Calculations on wurtzite GaN with Mg on an Ga site and O on an N site, paired, at the 180° domain wall on (21-30) (stepped IDB* (a kink each 2½ cells), propagating through movement of those kinks, net defect charge 0, defect coordinates (0.333, 0.667, 0) and (-0.333, 0.333, 0) referred to the cell of the nonpolar parent phase, one defect in each 87 Å² of wall) with HSE06 on r²SCAN+rVV10 geometries (remark: not checked against measurements) yield a defect–wall interaction energy, with attraction counted as positive of 0.243 eV and an abs(E_domain 1 − E_domain 2) of the defect of 0.000 eV.
Calculations on the surface reaction Al(acac)(ads) → Al(ads) + acac(ads) on Mo(110) (acac: acetylacetonate) with rev-vdW-DF2 (remark: this method puts whole depositions too far uphill) yield a ΔE of reaction with adsorbates at infinite separation of 0.21 eV.
Calculations on a germanium dopant on a nitrogen site (Ge_{N}) in wurtzite aluminium nitride (overall spin moment 0 μB when the defect charge is +5, 1 μB when it is +4) with DD-r²SCAN (remark: one charge is never the lowest (negative U); an unsure charge correction; one vibration describes it poorly; such values missed their lab check) yield a Huang–Rhys factor S for relaxation in charge state +5 from the geometry of charge state +4 of 57, an effective phonon frequency ħΩ for charge state +5 in the +5/+4 configuration coordinate diagram of 30 meV, a Huang–Rhys factor S for relaxation in charge state +4 from the geometry of charge state +5 of 73 and an effective phonon frequency ħΩ for charge state +4 in the +5/+4 configuration coordinate diagram of 20 meV.
With r²SCAN+rVV10, we obtain for layered hexagonal GaN (layers constrained to be planar) with 25% of the cations replaced by Sc atoms that fill adjacent basal planes one after another (Ga36Sc12N48 supercell, zero stress) a cell volume divided by the number of cation sites of 23.02 Å3 and a c/a ratio of 1.294.